| Crystal | Symmetry | Case | Functional | Remark | Mean electron effective mass [electron masses] | experiment |
|---|---|---|---|---|---|---|
| LaTaCl8 | P2, No. 3 | - | DFT-PBEsol | doubtful | 2.77 | - |
| ordered Mg0.5Zn0.5SnO2 | Imm2, No. 44 | at a pressure of 3 GPa | rev-vdW-DF2 | - | 0.26 | - |
| MnCdB4H16 | Cmm2, No. 35 | - | DFT-PBEsol | doubtful | 3.32 | - |
| TiSiC2 | P3m1, No. 156 | +2.4% equibiaxial strain in (0001) | GLLB-SC | doubtful | 0.37 | - |
| YScInN3 | I4mm, No. 107 | -1% equibiaxial strain in (100) | DFT-r2SCAN | doubtful | 0.33 | - |
| BeMg3S3Se | R3m, No. 160 | - | DFT-PBEsol | - | 0.25 | - |
| Al4PAs2Sb | Cm | - | DFT-PBE | doubtful | 0.33 | - |
| 14H-SiC | P3m1, No. 156 | (10-10) plane strained biaxially by +3%, remaining dimensions unchanged | GFN1-xTB (tight binding) | - | 0.66 | unstrained SiC (phase not stated): electron mass = 0.6 m_e (mean value) |
| AlGa5N6 | Cm | - | DFT-PBE | - | 0.18 | - |
| Ga2Al2PAs3 | P-4m2 | +1% biaxial strain in the (001) plane, other dimensions held | optB88-vdW | - | 0.09 | - |
| ordered Hf0.5Zr0.5O2 | Pc, No. 7 | ε_[001] = +1.5%, uniaxial | DFT-PBEsol | - | 1.54 | - |
| PbSnOF2 | Pmmn, No. 59 | - | DFT-PBEsol | - | 0.47 | - |
| Cu2GaAlSe4 | I-4 | +1.5% uniaxial strain along [100] | DFT-PBEsol | - | 0.07 | - |
| WMo3Se8 | P-6m2 | - | r2SCAN+rVV10 | - | 0.59 | - |
| elpasolite Cs2LiYCl6 | Fm-3m, No. 225 | - | DFT-PBEsol | - | 1.50 | - |
| Cd3Br4Cl2 | P-1, No. 2 | - | DFT-r2SCAN | - | 0.31 | - |
| La2MgSnO6 | P4/mmm, No. 123 | - | DFT-PBEsol | - | 0.73 | - |
| SrZrO3 | Pm-3m | on the lattice of SrTiO3 | DFT-PBE | - | 0.45 | - |
| TiO2 | Pnma, No. 62 | - | DFT-PBEsol | - | 0.88 | TiO2 (anatase, I41/amd): electron mass = 1 m_e (single crystal) |
| Cu2GaAlO4 | P-3m1 | - | DFT-PBE | - | 0.52 | - |
| ordered Zr0.5Ti0.5O2 | I41/amd, No. 141 | +1.5% equibiaxial strain in (100) | DFT-PBE | - | 1.28 | - |
| ScGaO3 | R3c | -3% uniaxial strain along [0001], other dimensions held | GLLB-SC | - | 0.51 | - |
| ordered W0.25Mo0.75S0.75Te1.25 | Pm, No. 6 | at a pressure of 3 GPa | rev-vdW-DF2 | - | 0.53 | - |
| SrZnO2 | P3m1, No. 156 | at a pressure of 0.5 GPa | DFT-PBE | - | 0.25 | - |
| Ca3Zn2CdS3Se3 | P31m, No. 157 | - | DFT-PBE | - | 0.16 | - |
| ordered W0.25Mo0.75Te2 | Imm2, No. 44 | -1.2% equibiaxial strain in (001) | optB88-vdW | doubtful | 0.48 | - |
| 8H-ZnS | P63mc | -0.5% biaxial strain in the (10-10) plane | DFT-PBE | - | 0.17 | unstrained ZnS (hexagonal (C6v)): electron mass = 0.28 m_e (single crystal) |
| ordered W0.5Mo0.5S1.75Se0.25 | Pm, No. 6 | -1.5% equibiaxial strain in (001) | GFN1-xTB (tight binding) | doubtful: it relaxed to a cell whose proportions differ from the given one's by over 8% | 1.13 | - |
| ordered ScGa0.5Al0.5O3 | P-6m2, No. 187 | (0001) plane strained biaxially by -3%, remaining dimensions unchanged | DFT (LDA) | - | 0.63 | - |
| PbCdS2 | R-3m, No. 166 | - | DFT-PBE | - | 0.23 | - |
| ordered ZnSn0.5Ge0.5O3 | R3, No. 146 | +0.75% equibiaxial strain in (0001) | GLLB-SC | - | 0.25 | - |
| Mg2Cd4S3Se3 | P3m1, No. 156 | at a pressure of 4 GPa | DFT-r2SCAN | - | 0.19 | - |